Computed values

* Ca2Pd3SnGe4 [P-4m2]: DFT (r2SCAN) ε1 at 633 nm -4.4, imaginary part of the dielectric function at 633 nm 16
* Ti2Se3S [Pm]: r²SCAN+rVV10 ε1 at 633 nm -2.4, imaginary part of the dielectric function at 633 nm 12
* La3Pt8Zn [R3m]: DFT (r2SCAN) ε1 at 633 nm 3.6, imaginary part of the dielectric function at 633 nm 19
* Ca2Cu2Si3 [Cmcm]: DFT (r2SCAN) ε1 at 633 nm 8.3, imaginary part of the dielectric function at 633 nm 11
* Ni2PdPt [Cmmm]: DFT (r2SCAN) ε1 at 633 nm -14, imaginary part of the dielectric function at 633 nm 21
* Ca3Hg2In [P4/mmm]: DFT (r2SCAN) ε1 at 633 nm -9.5, imaginary part of the dielectric function at 633 nm 8.7
* MgAg2Zn2 [C2/m]: DFT (r2SCAN) ε1 at 633 nm -16, imaginary part of the dielectric function at 633 nm 20
* Mg2PdAg [Fm-3m]: DFT (r2SCAN) ε1 at 633 nm -12, imaginary part of the dielectric function at 633 nm 2.8
* TaW [Pm-3m]: DFT (r2SCAN) ε1 at 633 nm -3.2, imaginary part of the dielectric function at 633 nm 15
* Ba3ScTe5 [P63/mcm]: r²SCAN+rVV10 ε1 at 633 nm 8.3, imaginary part of the dielectric function at 633 nm 1.5
* Ag3TiSe4 [P-43m]: r²SCAN+rVV10 ε1 at 633 nm 5.1, imaginary part of the dielectric function at 633 nm 0.45
* Sr2Au3Zn4In [P-4m2]: DFT (r2SCAN) ε1 at 633 nm -15, imaginary part of the dielectric function at 633 nm 15
* Ba2IrCu [Amm2]: DFT (r2SCAN) ε1 at 633 nm 5.8, imaginary part of the dielectric function at 633 nm 12
* CuCoMn4S8 [F-43m]: DFT (r2SCAN) ε1 at 633 nm 4.4, imaginary part of the dielectric function at 633 nm 7.3
* ScPdSn4 [I4/mcm]: DFT (r2SCAN) ε1 at 633 nm -4.4, imaginary part of the dielectric function at 633 nm 23
* NbTe2 [Fmm2]: r²SCAN+rVV10 ε1 at 633 nm 13, imaginary part of the dielectric function at 633 nm 6.8